[HSE06] Be₂SnGeAs₄ (I4̄, tetragonal): computed direct band gap = 1.604 eV